Formula	Space group	Case	Method	Remark	Result
Mg5Pd	P4/mmm	neutral Mg-on-Pd antisite, 24-atom cell, Pd-rich	HSE06	doubtful: it includes the strain energy of another functional's geometry	ΔE<sub>f</sub> 2.59 eV
BaY<sub>2</sub>S<sub>3</sub>	P-3m1	(10-10) surface, 3.4 Å slab	PBEsol	-	electron work function 3.73 eV
MnCo<sub>4</sub>Al<sub>5</sub>	P4/mmm	(1 1 0) surface, 6.0 Å slab	optPBE-vdW	doubtful: it includes the strain energy of another functional's geometry	surface energy σ 2.14 J/m2
PtCoNi<sub>2</sub>Ge<sub>4</sub>	Pm	-	PBEsol	-	E<sub>f</sub> -0.41 eV/atom
VGeSb	P4/nmm	-	PBEsol	without LO-TO splitting	maximum zone-center phonon frequency (no LO-TO splitting) 303 1/cm
LaPdSb<sub>2</sub>	-	(100)-cut slab, approx. thickness 9 Å, Bi instead of the outermost Sb	HSE06	-	theoretical electronic band gap 0.00 eV
BaZnInGa<sub>2</sub>	Imm2	-	r2SCAN+SOC	-	E<sub>f</sub> -0.45 eV/atom
Mg<sub>2</sub>Sn<sub>5</sub>	P4/mbm	-	r²SCAN	doubtful	density of electronic states g(E) within roughly 0.4 eV on either side of the Fermi level 0.428 states/eV per atom
Ce<sub>4</sub>Fe<sub>3</sub>B<sub>6</sub>	R-3m	neutral Fe vacancy defect (6-fold site), vs. pure elements, 52 atoms/cell	SOGGA	doubtful: it includes the strain energy of another functional's geometry	ΔE<sub>f</sub> 3.16 eV
Ca<sub>3</sub>Pd<sub>2</sub>Ag	P4/mmm	-	r2SCAN+SOC	-	density of electronic states g(E) within roughly 0.4 eV on either side of the Fermi level 0.383 states/eV per atom
In<sub>2</sub>PAs	Pmn2<sub>1</sub>	(1 0 0) surface, 6.3 Å slab	HISS	-	EA 4.37 eV
HfSSe	C2/m	atomically thin sheet, N = 2 layers	r2SCAN+D3(BJ)	-	hole effective mass (harmonic mean over directions) 0.213 m₀